{"compound": "surface reaction N(CH3)2(ads) + H2O(ads) → HN(CH3)2(ads) + OH(ads) on W(110)", "method": "RPBE//rev-vdW-DF2", "remark": "not checked against measurements", "reaction energy with each species adsorbed separately [eV]": -0.58}
{"compound": "reaction H2* → 2 H* on Ru(0001) precovered with 1.3 chd per nm²", "system": "1.59 nm² cell, chd: 1,3-cyclohexadiene", "method": "r²SCAN+rVV10//rev-vdW-DF2", "remark": "not checked against measurements; the search may have missed a lower arrangement of the layer", "reaction energy with each species adsorbed separately [eV]": -0.75}
{"compound": "the reaction Mo(CH2CHCH2)Cp(CO)2* → MoCp(CO)2* + CH2CHCH2* on Mo(111)", "method": "RPBE//rev-vdW-DF2", "remark": "this method puts whole depositions too far uphill", "reaction energy with each species adsorbed separately [eV]": -1.53}
{"compound": "CH3CH2CH2CH3* → CH3CH2CH2CH2* + H* on the Si-terminated (10-11) surface of hexagonal MoSi2", "method": "rev-vdW-DF2", "remark": "not checked against measurements", "reaction energy with each species adsorbed separately [eV]": -0.29}
{"compound": "the reaction CH3N(CH3)CHCN(CH3)CH3* + O* → CH3N(CH2)CHCN(CH3)CH3* + OH* on Co(0001)", "method": "rev-vdW-DF2", "remark": "not checked against measurements", "reaction energy with each species adsorbed separately [eV]": 0.17}
{"compound": "CHNCH2CH2N* → NCH2CH2N* + CH* on Al/Ni-terminated NiAl(110)", "method": "r²SCAN+rVV10//rev-vdW-DF2", "remark": "not checked against measurements", "reaction energy with each species adsorbed separately [eV]": -0.23}
{"compound": "bare TiN(100)", "system": "reaction EtSH → SEt* + H* (by S-H scission, on the surface's metal atoms; EtSH = ethanethiol), 1.16 nm² cell", "method": "rev-vdW-DF2//r²SCAN+rVV10", "remark": "not checked against measurements", "reaction energy with the products still adsorbed, referenced to the separated reactants [eV]": -0.95}
{"compound": "the reaction Hf(NH2)Cl3* → HfCl3* + NH2* on Hf/N-terminated HfN(100)", "method": "r²SCAN+rVV10//rev-vdW-DF2", "remark": "this method puts whole depositions too far uphill; the program warned about an electronic state", "reaction energy with each species adsorbed separately [eV]": 1.31}
{"compound": "Si(001) 2x1 (rest of the surface covered with Cl)", "system": "reaction Br* + H* → HBr(g) (recombinative desorption) at the two atoms of one dimer (Si-Br and Si-H), 2.36 nm² surface cell", "method": "HSE06-D3(BJ)//r²SCAN+rVV10 with a ωB97M-V cluster correction", "remark": "not checked against measurements", "reaction energy to the separated products [eV]": 3.17, "reaction energy (to the adsorbed products, before desorption) [eV]": 2.46, "gaseous product desorption energy [eV]": 0.71}
{"compound": "(0001) surface of 4H-SiC with H adsorbed on the remaining sites", "system": "reaction SiH3* + H* → SiH2* + H2(g) (elimination from an adsorbed fragment; the group's H leaves with the other site's H, and its Si atom bonds to that site) at two neighbouring top atoms (Si-SiH3 and Si-H), 0.98 nm² surface cell", "method": "RPBE//r²SCAN+rVV10", "remark": "not checked against measurements", "reaction energy to the separated products [eV]": 1.16, "reaction energy (to the adsorbed products, before desorption) [eV]": 1.17, "gaseous product desorption energy [eV]": -0.01}
{"compound": "ring-opening reaction of cyclo[CCCCHCHCH]* to adsorbed CCHCHCHCC over Ir(211)", "method": "rev-vdW-DF2", "remark": "not checked against measurements", "reaction energy with each species adsorbed separately [eV]": -0.30}
{"compound": "elementary step WOCl4* + * → WOCl3* + Cl* on tetragonal WSi2(112) with Si termination", "method": "optB88-vdW//rev-vdW-DF2", "remark": "this method puts whole depositions too far uphill; the surface itself rearranges", "reaction energy with each species adsorbed separately [eV]": -1.09}
{"compound": "Cu native-oxide surrogate, Cu2O(100) with 5.6 bridging OH per square nanometer", "system": "reaction [C2H3O2]* + Hf(NMe2)4 → NMe2* + [C2H3O2]Hf(NMe2)3* (Hf(NMe2)4 = tetrakis(dimethylamido)hafnium) at a full inhibitor layer of acetic acid (bound by AcOH + OH* → C2H3O2* + H2O; 5.6 per nm²), 1.43 nm² surface unit cell", "method": "optB88-vdW//r²SCAN+rVV10", "remark": "not checked against measurements; in the adsorbed product the ligand only bridges to the surface", "reaction energy with the products still adsorbed, referenced to the separated reactants [eV]": -0.12}
{"compound": "clean Si(001)-2×1", "system": "reaction SnCl2(g) → SnCl2* (addition to dangling bonds; the Sn atom bridges the two sites) at the two atoms of one dimer (bare Ge and bare Ge), 2.36 nm² cell", "method": "rev-vdW-DF2//r²SCAN+rVV10", "remark": "not checked against measurements", "ΔE_rxn from the separated reactants to the product [eV]": -0.79}
{"compound": "Rh(111) with a terrace Cl density of 6.0 per nm²", "system": "etch step *RhCl2 + *Cl → RhCl3(g) (the Rh is an adatom, and takes Cl from the terrace), surface unit cell of 0.99 nm²", "method": "r²SCAN+rVV10", "remark": "not checked against measurements; another form of the site takes a further ligand with no barrier; its electronic state is in doubt; r2SCAN+rVV10's magnetism here may be an artefact", "reaction energy excluding product desorption [eV]": -0.05, "E_rxn to the adsorbed product (lowest-energy configuration found) [eV]": -0.22}
{"compound": "amorphous SiO2 with 4.1 OH per nm²", "system": "reaction [C4H9O3P]H* + MoOCl4 → [C4H9O3P]MoOCl3* + HCl at a full inhibitor layer of butylphosphonic acid (bound by BuPO3H2 + OH* → PC4H10O3* + H2O; 3.4 per nm²), less one molecule per cell,, 1.45 nm² cell", "method": "optB88-vdW//r²SCAN+rVV10", "remark": "not checked against measurements; a chelated product may be lower; one patch of a glass that a learned potential made; the slab has a lower form", "energy of the separated products relative to the separated reactants [eV]": 0.58}
{"compound": "a-Si3N4 with an areal density of 4.3 per nm² for NH2 and 4.3 per nm² for NH", "system": "reaction N-H* + PH2(tBu) → N-PH(tBu)* + H2 (PH2(tBu) = (tert-butyl)phosphine), 1.16 nm² surface unit cell", "method": "ωB97M-V//r²SCAN+rVV10 with a CCSD(T) cluster correction", "remark": "not checked against measurements; its edge-sharing tetrahedra may be unusually reactive; one patch of a glass that a learned potential made; the slab has a lower form", "reaction energy with the products still adsorbed, referenced to the separated reactants [eV]": -0.20, "energy of the separated products relative to the separated reactants [eV]": -0.10, "by-product desorption energy [eV]": 0.10}
{"compound": "detachment of a C atom from a C6* chain to give CCCCC* + C* on NbSi2(10-12) with Si termination", "system": "chain-C6: a chain of bare carbon atoms", "method": "optB88-vdW//rev-vdW-DF2", "remark": "not checked against measurements", "reaction energy with each species adsorbed separately [eV]": 0.72}
{"compound": "conversion of adsorbed TaBr5 and adsorbed SiI3 into adsorbed TaBr4 and adsorbed SiBrI3 on Si-terminated TaSi2(10-12)", "method": "rev-vdW-DF2", "remark": "this method puts whole depositions too far uphill", "reaction energy with each species adsorbed separately [eV]": 0.69}
{"compound": "splitting of chemisorbed CH4 into adsorbed CH3 and a hydrogen adatom on Al-terminated Al3Ta(110)", "method": "r²SCAN+rVV10//rev-vdW-DF2", "remark": "not checked against measurements", "reaction energy with each species adsorbed separately [eV]": 0.60}
{"compound": "clean (110) surface of niobium", "system": "etch step HCl(g) → Cl (on 3 Nb) + H (on 3 Nb) (HCl breaking its H-Cl bond), surface unit cell of 1.23 nm²", "method": "RPBE//r²SCAN+rVV10", "remark": "not checked against measurements", "ΔE from the separated reactants to the product [eV]": -2.78}
{"compound": "reaction Mo(Cp)* + H* → Mo* + CpH* on Si-terminated Mo3Si(110)", "method": "RPBE//rev-vdW-DF2", "remark": "this method puts whole depositions too far uphill", "reaction energy with each species adsorbed separately [eV]": 1.98}
{"compound": "decomposition of adsorbed Ta(NH)F to adsorbed TaNF and adsorbed H on the nitrogen-terminated (10-11) face of ε-TaN", "method": "optB88-vdW//rev-vdW-DF2", "remark": "this method puts whole depositions too far uphill", "reaction energy with each species adsorbed separately [eV]": -0.74}
{"compound": "a-Ta2O5", "system": "reaction Ta-O + H2 → Ta-H + H-O of one molecule with one Ta-O bond, for one representative 1.95 Å Ta–O bond, attacked Ta coordinated by 6 O, leaving O by 2 Ta, Ta–O–Ta angle 145°", "method": "PBE0-D3(BJ) on r²SCAN+rVV10 geometries", "remark": "the same calculation in r2SCAN+rVV10 missed its lab check on reaction energies; a learned potential made the glass; other bonds change too; the search is unsure in glasses with a metal; reducing the cations instead may be far more favourable; the attacked bond doesn't fully break", "E(product) − E(empty glass) − E(free molecule) [eV]": 1.23}
{"compound": "a-HfO2 (6.7 OH/nm²)", "system": "reaction Hhfac → hfac* + H* (by O-H scission; Hhfac = hexafluoroacetylacetone (enol)), 1.19 nm² surface unit cell", "method": "HSE06-D3(BJ)//r²SCAN+rVV10", "remark": "not checked against measurements; one patch of a glass that a learned potential made", "reaction energy with the products still adsorbed, referenced to the separated reactants [eV]": -1.71}
{"compound": "the reaction SiHCl3* → SiCl3* + H* on Co/Si-terminated CoSi(100)", "method": "optB88-vdW//rev-vdW-DF2", "remark": "not checked against measurements; a pose with a barely broken bond is lower", "reaction energy with each species adsorbed separately [eV]": -0.45}
{"compound": "CH2CHC* dissociation to CHCHC* + H* on the NiSi(111) surface exposing both Ni and Si", "method": "r²SCAN+rVV10//rev-vdW-DF2", "remark": "not checked against measurements", "reaction energy with each species adsorbed separately [eV]": -0.26}
{"compound": "wurtzite-type CoO(0001) surface with a bridging OH coverage of 5.7 nm⁻² (model of the native oxide of Co)", "system": "reaction MoOF4 → MoOF3* + F*, 1.40 nm² surface unit cell", "method": "optB88-vdW//r²SCAN+rVV10", "remark": "not checked against measurements; other bonds change too; this method nearly closes the oxide's gap", "reaction energy with the products still adsorbed, referenced to the separated reactants [eV]": -2.59}
{"compound": "surface reaction CH2C(CH2)NH2* → CH2C(CH2)NH* + H* on the Ni-terminated δ-Ni2Si(100) surface (axes b < a < c)", "method": "RPBE//rev-vdW-DF2", "remark": "not checked against measurements", "reaction energy with each species adsorbed separately [eV]": 0.52}
{"compound": "CH2CN* dissociation to CHCN* + H* at the (111) surface of copper", "method": "RPBE//rev-vdW-DF2", "remark": "not checked against measurements", "reaction energy with each species adsorbed separately [eV]": 0.83}
{"compound": "decomposition of surface-bound NO to N* and O* on Si-terminated C54 TiSi2 (111)", "method": "r²SCAN+rVV10//rev-vdW-DF2", "remark": "not checked against measurements", "reaction energy with each species adsorbed separately [eV]": -3.26}
{"compound": "NH3* + O* → NH2* + OH* on Si-terminated RhSi(011) (MnP-type, b < a < c)", "method": "r²SCAN+rVV10//rev-vdW-DF2", "remark": "not checked against measurements", "reaction energy with each species adsorbed separately [eV]": -1.21}